{"formula": "HfTaNbC₃", "sg": "Imm2", "case": "-1.5% [100] uniaxial strain, lateral dimensions fixed", "xc": "DFT (r2SCAN)", "theoretical electronic band gap [eV]": 0.00}
{"formula": "CaPdAuGa₂", "sg": "I-4m2", "xc": "DFT-LDA", "theoretical electronic band gap [eV]": 0.00}
{"formula": "MgS₂", "sg": "Pa-3", "xc": "GW (G0W0 from r²SCAN)", "theoretical electronic band gap [eV]": 4.37}
{"formula": "B₂NP", "sg": "P-4m2", "case": "+3% (110) biaxial strain, out-of-plane dimension fixed", "xc": "DFT (PBEsol)", "theoretical electronic band gap [eV]": 0.87}
{"formula": "α-tellurium dioxide", "case": "ε_[100] = +2.4%, uniaxial", "lab value": "unstrained TeO2 (P41212): optical gap = 3.5 eV", "xc": "hybrid DFT (HSE06)", "theoretical electronic band gap [eV]": 4.16}
{"formula": "Ge₁₃C", "sg": "I-4m2", "case": "ε_biax = -2% in the (001) plane", "xc": "HISS", "remark": "doubtful", "theoretical electronic band gap [eV]": 0.31}
{"formula": "Cs₂HfCl₄Br₂", "sg": "I4/mmm", "xc": "DD-RSH-CAM", "theoretical electronic band gap [eV]": 6.71}
{"formula": "beryllium sulfide (BeS)", "sg": "P4₂/mnm", "lab value": "BeS (F-43m): band gap = 5.5 eV", "xc": "hybrid DFT (HSE06)", "theoretical electronic band gap [eV]": 4.31}
{"formula": "TaVSn₂", "sg": "I4mm", "case": "pressure: 2 GPa", "xc": "hybrid DFT (HSE06)", "theoretical electronic band gap [eV]": 0.00}
{"formula": "CaN₆", "sg": "Fddd", "xc": "TPSS", "theoretical electronic band gap [eV]": 3.73}
{"formula": "MgTeO₄", "sg": "I-4", "case": "in the unit cell of MgSeO₄", "xc": "hybrid DFT (HSE06)", "theoretical electronic band gap [eV]": 5.08}
{"formula": "LaZnGa₃", "sg": "I-4m2", "xc": "DFT (PBEsol)", "theoretical electronic band gap [eV]": 0.00}